Computed values

crystal  system  functional  remark  O 1s binding energy shift without final-state effects, relative to the O average in the defect-free film [eV]  initial-state ΔBE(O 1s) vs. the same atom without the defect [eV]
amorphous InGaZnO4 (cooled at 3 K/ps)  O atom (of a hydroxyl; neighbours Zn at 2.01 Å (which has 4 O), In at 2.28 Å (6 O), In at 2.30 Å (5 O); H at 0.987 Å; 0.99 Å from the defect) at interstitial H (charge +1; as a hydroxyl; nearest metals Zn at 2.4 Å, In at 2.6 Å, In at 2.7 Å, Zn at 2.9 Å and Zn at 3.0 Å)  r2SCAN meta-GGA  not checked against measurements; a learned potential made the glass; without the cell's charged background, about 0.2 eV higher per unit of positive charge; with the core hole its sign may differ  1.25  1.49
a-In–Ga–Zn–O with cation ratio In:Ga:Zn = 3:1:2  O atom (bonded to 2 In and 1 Zn; 3.97 Å from the defect) at interstitial H (charge +1; as a hydroxyl; nearest metals Zn at 2.5 Å, In at 2.7 Å, Ga at 2.8 Å, Ga at 3.0 Å and In at 3.1 Å)  r2SCAN meta-GGA  not checked against measurements; a learned potential made the glass; the structure isn't a minimum in HSE06; without the cell's charged background, about 0.2 eV higher per unit of positive charge; with the core hole its sign may differ  0.26  0.15